Computed values

We ran PBEsol on Ti3ZnAl [Cmcm] and found that its volume is 15.6 Å³ per atom. We ran PBEsol on the (110) surface of Cs2TlMnCl6 [Fm-3m] (7.5 Å film) and found that its mean distance to the nearest neighbour is 2.637 Å, its distance between the film's outermost nuclei is 6.394 Å and its shortest distance between two atoms is 2.258 Å.